Simulation summary

[PBE0-D4//rev-vdW-DF2] solid C8H18Ge2 (SMILES [CH3][Ge]([CH3])([CH3])[C]#[C][Ge]([CH3])([CH3])[CH3]), hypothetical molecular crystal, P21/c, primitive cell containing 2 f.u., structure prototype: the Si analog (remark: the same calculation in rev-vdW-DF2 missed its lab check on differences between like compounds; melting and decomposition are ignored; a very soft mode may overstate the entropy and pressure): log10 VP (Pa, -50 °C) = -1.1, log10 VP (Pa, 0 °C) = 2.1, log10 VP (Pa, 25 °C) = 3.3, log10 VP (Pa, 50 °C) = 4.3, solid–vapour equilibrium temperature at 1 Torr = 273 K
[LDA on PBEsol geometries] Rh in Fm-3m, randomly placed interstitial O atoms, 2.9 per 100 lattice sites: Fermi-level DOS per atom = 1.3 states/(eV atom)
[HSE06 + Boltzmann transport with a constant relaxation time] barium copper phosphide (BaCu2P4) in Fddd, r2SCAN-relaxed structure, a < b < c (remark: the same calculation in r2SCAN missed its lab check on Hall coefficients for a constant mean free path; its Fermi surface is small, so slight doping could change this greatly): weak-field ordinary Hall coefficient at 295 K with the magnetic field along the a axis = -68.0 ×10⁻¹⁰ m³/C, ordinary Hall effect (OHE) coefficient in a weak b-axis magnetic field at 295 K (negative for electrons) = 144 ×10⁻¹⁰ m³/C, weak-field ordinary Hall constant at 295 K for a c-axis field (positive if hole-like) = 4.96 ×10⁻¹⁰ m³/C, orientation-averaged normal Hall coefficient at 295 K (low field, negative for n-type conduction) = 27.0 ×10⁻¹⁰ m³/C
[r²SCAN] InGaZnO4 quenched into the amorphous state at 3 K ps⁻¹, Ga atom (neighbours O at 1.83, 1.84 and 1.88 Å; nearest metal Zn at 2.97 Å; 1.6 Å from the defect) with the most spin in its sphere at an O vacancy (charge +1; the missing O was bonded to 2 Ga and 1 Zn; nearest metals Ga at 1.6 Å, Zn at 1.7 Å, Ga at 2.1 Å, Zn at 3.6 Å and Zn at 3.6 Å) (remark: a learned potential made the glass; this form is never the stable one in HSE06): l = 0 component of the spin population in the atom's PAW augmentation sphere = 0.075 electrons, spin-up minus spin-down p occupancy of the atom's PAW sphere = 0.102 electrons, n_d↑ − n_d↓ in the atom's PAW sphere = 0.009 electrons
[ωB97M(2)//PBE0-D3(BJ)] the gas-phase reaction ScCp2(NEt2) → ScCp2 + NEt2 (remark: not checked against measurements): ΔH_diss(298 K) of the bond = 325.8 kJ mol⁻¹
[r²SCAN+rVV10] otherwise H-covered 4H-SiC(0001) with bilayer steps, reaction SiCl2(g) → SiCl2* (addition to dangling bonds; the Si atom bridges the two sites) at two neighbouring atoms of a step's edge (bare C and bare C), 2.62 nm² cell (remark: not checked against measurements; one of the step's bonds has already formed; other bonds change too): ΔE_ads before reaction (negative if bound) = -2.39 eV
[r²SCAN] amorphous 5:1:3 indium-gallium-zinc oxide, Zn atom (bonded to 4 O; 2.79 Å from the defect) at an O vacancy (charge +2; the missing O was bonded to 2 In and 2 Zn; nearest metals Zn at 2.3 Å, In at 2.6 Å, Zn at 2.8 Å, In at 2.8 Å and Ga at 3.1 Å) (remark: not checked against measurements; a learned potential made the glass; includes a lasting rearrangement of the glass; without the cell's charged background, about 0.2 eV higher per unit of positive charge; with the core hole its sign may differ): initial-state ΔBE(Zn 1s) vs. the Zn mean in the defect-free film = 0.42 eV, initial-state Zn 1s core-level shift (CLS) from the same atom's binding energy in the pristine structure = 0.18 eV
[rev-vdW-DF2] atomic H on N(CH3)2-precovered Mo(110) (4.5 N(CH3)2/nm²), slab cell with a surface area of 1.12 nm² (remark: this method missed its lab check on clean surfaces): ΔE_form, H2(g) reference = -0.71 eV, shift in adsorption energy vs. the clean surface (positive if weaker) = 0.00 eV
[one-shot HSE06 on r²SCAN+rVV10 orbitals and geometries] free-standing Hf0.5Zr0.5O2 slab (parent phase: tetragonal P42/nmc, orientation: (110), cation layers: 6), top and bottom each with 1 NH instead of O per 26 Å² cell, alternating atomic layers of Hf and Zr, (hkl) in the 3.6 × 3.6 × 5.2 Å setting (remark: not checked against measurements; it may have no barrier to the lower form; sensitive to the arrangement of H; only metastable; the k-mesh can miss a band edge): average ionization potential of the two surfaces = 6.33 eV, EA (average of both surfaces) = 2.25 eV, theoretical band gap (counting any surface states) = 4.09 eV
[GGA-PBEsol] w-AlN:Lu with Lu at 50% of cation sites, zero pressure, one Al24Lu24N48 SQS (remark: the same calculation in r2SCAN+rVV10 missed its lab check): thickness coupling coefficient kt² = 28.5 %
[optB88-vdW//rev-vdW-DF2] AlH(CH3)2(ads) → Al(CH3)2(ads) + H(ads) on Al-terminated Al3Ti(110) (remark: this method puts whole depositions too far uphill): Δ_rE for separately adsorbed species = 0.02 eV
[transition-state theory on r²SCAN+rVV10] Si0.5Ge0.5(100)-2×1 capped with one Cl per dimer atom, etch step (*Si)SiCl3 → *SiCl + SiCl2(g) (SiCl2 leaving; once the site has reacted with 2 HCl), 1.22 nm² slab cell (remark: this method missed its lab check on barriers; includes the strain of a crowded layer; one random arrangement of the alloy): log10 of the barrier-crossing rate constant in s⁻¹ at 25 °C = -14.5, log10 of the barrier-crossing rate constant in s⁻¹ at 250 °C = -2.6, log10 of the barrier-crossing rate constant in s⁻¹ at 600 °C = 3.7